First-principles data

Task: estimate the rigid-ion Morse (force field) result for rhombohedral barium titanate (-0.5% uniaxial strain along [0001]) (remark: doubtful).
Answer: strain energy per atom 0.309 meV per atom and uniaxial stress (+ tensile, − compressive) -1.557 GPa

Q: What does MACE-MPA-0 (machine-learned potential) give for CoPd2NiGe4 (space group Pm) (-0.5% biaxial strain in the (001) plane)?
A: The strain energy per atom is 0.406 meV per atom and the average in-plane stress (tensile positive) is -0.877 GPa.

Task: estimate the Stillinger-Weber (force field) result for CdZn2HgSe2Te2 (space group Cmm2) (+2.25% shear strain between [010] and [100]).
Answer: strain energy per atom 0.857 meV per atom and stress in shear 0.436 GPa

Q: What does MACE-MPA-0+D3(BJ) (machine-learned potential) give for GeSiO<sub>4</sub> (space group P2<sub>1</sub>) (+1% uniaxial strain along [100])?
A: The strain energy per atom is 0.213 meV per atom and the uniaxial stress (+ tensile, − compressive) is 0.435 GPa.

Q: What does DFT (PBEsol) give for Cd4HgTe5 (space group R3m) (-1.6% biaxial strain in the (0001) plane)?
A: The strain energy per atom is 4.393 meV per atom and the average in-plane stress (tensile positive) is -1.210 GPa.

Q: What does PET-OMat-S (machine-learned potential) give for WMoSi4 (space group P4/mmm) (+2% uniaxial strain along [110], other dimensions held)?
A: The strain energy per atom is 6.938 meV per atom and the uniaxial stress (+ tensile, − compressive) is 7.983 GPa.

Task: estimate the r2SCAN+D3(BJ) result for AlB2N2P (space group Cm) (+1% biaxial strain in the (001) plane).
Answer: strain energy per atom 1.465 meV per atom and average in-plane stress (tensile positive) 2.189 GPa

Q: What does DFT (PBEsol) give for corundum-type gallium oxide (+3% biaxial strain in the (0001) plane, other dimensions held) (remark: doubtful)?
A: The strain energy per atom is 26.47 meV per atom.

Q: What does SevenNet-l3i5 (machine-learned potential) give for Sr2MnFeO6 (space group P4/mmm) (+0.75% biaxial strain in the (001) plane)?
A: The strain energy per atom is 0.637 meV per atom and the average in-plane stress (tensile positive) is 1.144 GPa.

Q: What does PET-MAD-S 1.6 (machine-learned potential) give for tetragonal calcium titanate (space group I4/mcm) (+2.25% uniaxial strain along [100])?
A: The strain energy per atom is 4.286 meV per atom and the uniaxial stress (+ tensile, − compressive) is 5.407 GPa.

Q: What does DFT (PBE) give for Ag3AuIn4N4I4 (space group C2) (-1.2% uniaxial strain along [010])?
A: The strain energy per atom is 0.544 meV per atom and the uniaxial stress (+ tensile, − compressive) is -0.521 GPa.

Q: What does DFT-LDA give for a sheet of InScSTe2 (-1% biaxial strain in its plane)?
A: The strain energy per atom is 2.135 meV per atom and the mean normal membrane stress (tension positive) is -1.155 N/m.

Task: estimate the DFT (PBE) result for La<sub>2</sub>ZnTi<sub>3</sub>O<sub>10</sub> (space group I-4m2) (+1.6% biaxial strain in the (110) plane).
Answer: strain energy per atom 4.384 meV per atom and average in-plane stress (tensile positive) 3.664 GPa

Q: What does PET-OMat-S (machine-learned potential) give for ScIrSi<sub>3</sub> (space group I4mm) (+4.5% uniaxial strain along [110], other dimensions held)?
A: The strain energy per atom is 15.75 meV per atom and the uniaxial stress (+ tensile, − compressive) is 6.546 GPa.

Q: What does MACE-MPA-0 (machine-learned potential) give for potassium sodium niobate (KNaNb<sub>2</sub>O<sub>6</sub>) (space group R3m) (+1.2% shear strain between [0001] and [1-100])?
A: The strain energy per atom is -0.005 meV per atom and the stress in shear is 0.023 GPa.

Task: estimate the r2SCAN meta-GGA result for SiGe<sub>2</sub>N<sub>4</sub> (space group P2<sub>1</sub>/m) (+0.5% biaxial strain in the (001) plane).
Answer: strain energy per atom 0.634 meV per atom and average in-plane stress (tensile positive) 2.045 GPa